DFT results

CeYbS<sub>3</sub> (100) [Cmcm], CeYbS<sub>3</sub> termination above CeYbS<sub>3</sub> by r2SCAN → mean in-plane tensile surface stress 0.6 N/m
RhBi<sub>3</sub> (100) [Pnma], Bi termination above RhBi by r2SCAN+rVV10 → mean in-plane tensile surface stress 0.4 N/m
B2 VFe (110), VFe termination above VFe by r2SCAN → mean in-plane tensile surface stress 0.8 N/m
Dy2AuAl6Si4 [R-3m], (0001) surface, ending in Al over Si by r2SCAN → mean in-plane tensile surface stress 1.6 N/m
NaPrTe2 [Fd-3m], (210) surface, ending in NaPrTe2 over NaPrTe2 by r2SCAN+rVV10 (remark: 4f levels left out) → mean in-plane tensile surface stress 0.2 N/m
W3CoB3 [Cmcm], (130) surface, ending in 2 B over W2B by r2SCAN → mean in-plane tensile surface stress 5.1 N/m
Sr<sub>2</sub>Sb<sub>2</sub>O<sub>2</sub>S<sub>3</sub> (20-1) [C2/m], S termination above Sb by r2SCAN → mean in-plane tensile surface stress 0.1 N/m
La<sub>2</sub>Al<sub>2</sub>Ge<sub>3</sub> (001) [C2/m], Ge termination above Al by r2SCAN → mean in-plane tensile surface stress 1.2 N/m
Sc<sub>4</sub>PtZn<sub>2</sub>Ga (10-11) [R-3m], half a plane of Ga termination above Sc by r2SCAN → mean in-plane tensile surface stress 1.1 N/m
C15 Laves phase BaPd<sub>2</sub> (110) [Fd-3m], half a plane of Pd termination above BaPd by r2SCAN → mean in-plane tensile surface stress 0.8 N/m
ordered In<sub>0.7</sub>Ga<sub>0.3</sub> (1-20) [P-1], In<sub>7</sub>Ga<sub>3</sub> termination above In<sub>7</sub>Ga<sub>3</sub> by r2SCAN → mean in-plane tensile surface stress 0.6 N/m
Sr3B2S6 [C2/c], (110) surface, ending in Sr over S by r2SCAN → mean in-plane tensile surface stress 0.4 N/m
Y<sub>2</sub>Mg<sub>3</sub>Ag<sub>2</sub> (31-1) [C2/m], Ag termination above Y by r2SCAN → mean in-plane tensile surface stress 0.4 N/m
Cd<sub>3</sub>Zn<sub>2</sub>TeSe<sub>4</sub> (010) [Imm2], Se termination above Zn by r2SCAN+rVV10 → mean in-plane tensile surface stress 0.1 N/m
NiPt (001) [C2/m], Ni termination above Pt by r2SCAN → mean in-plane tensile surface stress 1.0 N/m
Bi<sub>3</sub>AsS<sub>6</sub> (110) [Cmc2<sub>1</sub>], S termination above Bi by r2SCAN+rVV10 → mean in-plane tensile surface stress 0.2 N/m